Calculated properties

[RPBE] tetragonal PbLi2NSb (P4/mmm) (remark: without LO-TO splitting): highest optical phonon frequency at Γ = 370 1/cm
[LDA] hexagonal SiC (P-6m2): electronic density of states near the Fermi level (within about 0.2 eV) = 0.288 states/eV per atom, mean Fermi velocity ⟨v_F⟩ = 10.74 10⁵ m/s, ΔE relative to P63/mmc = 613.8 meV per atom
[PBE+U] KFeSn3O8 (Cm): net magnetization = 0.00 μB per atom
[EAM (force field)] orthorhombic Ta-W compound TaW2 (Fmmm), +2.4% biaxial strain in the (001) plane, other dimensions held: lowest optical phonon frequency at Γ (imaginary shown as negative) = 86.22 1/cm
[revPBE] tetragonal lead gallium niobium oxide Pb2GaNbO6 (P4/mmm), +0.5% biaxial strain in the (100) plane: calculated lowest direct band-gap energy E_dir = 1.274 eV
[PBE] tetragonal ordered Zr0.75Ti0.25O2 (I-42m), +2% biaxial strain in the (001) plane: strain energy E_s = 12.86 meV per atom, average in-plane normal stress (+ tensile, − compressive) = 8.873 GPa
[HSE06@PBE] low cristobalite (SiO2), +1.2% biaxial strain in the (001) plane: calculated energy gap = 7.26 eV [measured: unstrained SiO2 (phase not stated): band gap 9.0 eV (300 K)]
[PBEsol] monoclinic ordered Sn0.125Si0.875 (Cm), +1.5% uniaxial strain along [100]: mean atomic volume = 21.7 Å^3/atom
[PBE] cubic LaAlO3 (Pm-3m), +1.6% biaxial strain in the (001) plane (remark: doubtful): directionally averaged hole effective mass (harmonic mean) = 0.931 m_e
[PBEsol] rhombohedral MgGeN2 (R-3m), +2% biaxial strain in the (0001) plane (remark: without LO-TO splitting): highest optical phonon frequency at Γ = 640 1/cm
[LDA] trigonal ordered Mo0.5W0.5S1.5Se0.5 (P3m1): calculated energy gap = 0.52 eV
[LAK] W2MoN3 (P-6m2), -3% uniaxial strain along [1-100], other dimensions held: electronic density of states near the Fermi level (within about 0.2 eV) = 0.514 states/eV per atom
[PBE] monoclinic Ni-Al compound NiAl5 (C2/m), -3% uniaxial strain along [100]: electronic density of states near the Fermi level (within about 0.2 eV) = 0.353 states/eV per atom, strain energy E_s = 3.723 meV per atom, σ_uniaxial (tensile > 0) = -2.934 GPa
[r²SCAN+D3(BJ)] GaS (P63/mmc), started as NiAs type: electronic density of states near the Fermi level (within about 0.2 eV) = 0.279 states/eV per atom, mean Fermi velocity ⟨v_F⟩ = 8.068 10⁵ m/s
[PBEsol] 8H-ZnS, at 4 GPa: electron effective mass = 0.18 m_e [measured: ZnS (phase not stated) at ambient pressure: electron mass 0.28 m_e (300 K)]
[PBEsol] trigonal ordered Ge0.25Si0.75C (P3m1), -0.75% biaxial strain in the (0001) plane: strain perpendicular to the (0001) plane = 0.169 %